[transition-state theory on ωB97M-V//r2SCAN+rVV10] β-Si3N4(0001) with 6.0 OH and 6.0 NH per nm², carrying the product of O-H* + Ru(tmm)(CO)3 → O-Ru(CO)3(tmm·H)*, reaction Ru(CO)3(tmm·H)* + H2 → RuH(CO)3(tmm·H)* + H* (with that H on an atom that held the fragment), 1.50 nm² cell, gas at 10 Pa (remark: not checked against measurements; the product can fall back, so it assumes a further step that takes 1 s; the slab has a lower form; with estimated vibrations): log10 of the net rate per site in s⁻¹, ignoring competing reactions (150 °C) = -9.0, log10 of the net rate per site in s⁻¹, ignoring competing reactions (250 °C) = -8.9, log10 of the net rate per site in s⁻¹, ignoring competing reactions (350 °C) = -8.8, log10 of the net rate per site in s⁻¹, ignoring competing reactions (450 °C) = -8.7
[r2SCAN-D4//ωB97X-D3(BJ)] vapor-phase oxidative addition (OA) step RhCl(CO)2 + NH3 → RhH(NH2)Cl(CO)2 (remark: the same calculation in ωB97M-V missed its lab check on activation energies): activation enthalpy at 298 K (from separated reactants, singlet path) = 29.0 kJ/mol
[PBEsol (partly with r2SCAN force constants) + T-matrix and Boltzmann transport] 3C-silicon carbide, niobium incorporated on the carbon sublattice (NbC), charge +3, Nb relaxed off the site, like an interstitial beside a vacancy, no free-carrier scattering (remark: the same calculation in r2SCAN missed its lab check on dopants that give free carriers; the defect's scattering is probably a little low; may not be converged in the phonon mesh; rough, as it's largely extrapolated to long waves): lattice thermal conductivity at 300 K (1e21 defects/cm³) = 47.7 W/(m K)
[ωB97M-V//ωB97X-D3(BJ)] gas-phase elimination of atomic bromine from GeCl3Br⁺ yielding GeCl3⁺ (remark: not checked against measurements): dissociation energy at 0 K = 0.76 eV